{"compound": "InGaZnO₄ in a low-density amorphous state at 5.24 g/cm³", "system": "O atom (bonded to 2 In, 1 Ga and 1 Zn; 3.96 Å from the defect) at interstitial H (charge -1; as a hydroxyl; nearest metals Zn at 2.5 Å, In at 2.7 Å, In at 2.7 Å, Zn at 3.1 Å and In at 3.3 Å)", "method": "LAK on r²SCAN geometries", "remark": "such values missed their lab check; a learned potential made the glass; it may ionize in a larger cell; metals trap two of the electrons, and in HSE06 such forms are almost never as stable as charge +1; includes a lasting rearrangement of the glass", "C_Q(¹⁷O) [MHz]": -1.69}
{"compound": "amorphous In-Ga-Zn-O (In:Ga:Zn = 2:1:1)", "system": "O atom (bonded to 1 In, 1 Ga and 1 Zn; 2.52 Å from the defect) at interstitial H (charge -1; as a hydroxyl; nearest metals Ga at 2.3 Å, Zn at 2.5 Å, In at 2.7 Å, In at 2.8 Å and Zn at 2.8 Å)", "method": "LAK on r²SCAN geometries", "remark": "such values missed their lab check; a learned potential made the glass; it may ionize in a larger cell; metals trap two of the electrons, and in HSE06 such forms are almost never as stable as charge +1; includes a lasting rearrangement of the glass", "C_Q(¹⁷O) [MHz]": 4.20}
{"compound": "amorphous In-Ga-Zn-O (In:Ga:Zn = 1:3:6)", "system": "O atom (bonded to 1 Ga and 2 Zn; 2.64 Å from the defect) at interstitial H (charge +1; as a hydroxyl; nearest metals Ga at 2.4 Å, Zn at 2.6 Å, Zn at 2.7 Å, Zn at 2.8 Å and Ga at 3.2 Å)", "method": "HSE06 on r²SCAN geometries", "remark": "such values missed their lab check; a learned potential made the glass", "C_Q(¹⁷O) [MHz]": 4.22}
{"compound": "amorphous In-Ga-Zn-O (In:Ga:Zn = 10:1:1)", "system": "O atom (bonded to 4 In; 2.65 Å from the defect) at an O vacancy holding one H (charge +1; as H on metal; the missing O was bonded to 3 In; nearest metals In at 1.9 Å, In at 2.2 Å, In at 2.8 Å, In at 3.3 Å and In at 3.6 Å)", "method": "LAK on r²SCAN geometries", "remark": "such values missed their lab check; a learned potential made the glass", "C_Q(¹⁷O) [MHz]": 2.20}